DFT-r2SCAN gives a Zn atom (bonded to 4 O; 3.74 Å from the defect) at an O vacancy holding one H (charge +1; as H on metal; the missing O was bonded to 1 In, 1 Ga and 1 Zn; nearest metals Ga at 1.8 Å, Zn at 2.1 Å, In at 2.4 Å, Zn at 3.0 Å and Ga at 3.5 Å) in amorphous InGaZnO4 (remark: such values missed their lab check; a learned potential made the glass; includes a lasting rearrangement of the glass) a quadrupole coupling C_Q of ⁶⁷Zn of -16.2 MHz and a field-gradient asymmetry η of 0.51.